DFT results

VWN<sub>2</sub> [Imm2, #44] by DFT-PBE => volume 9.5 Å³ per atom